First-principles data

hcp Ru(10-10) with 4.3 nm⁻² of Cl, randomly deposited and then annealed, mean of 2 samples, cut with its top layer 0.78 Å above the next, 92 Å² surface cell by r²SCAN → average Ru–Cl bond length between deposited atoms and the substrate 2.40 Å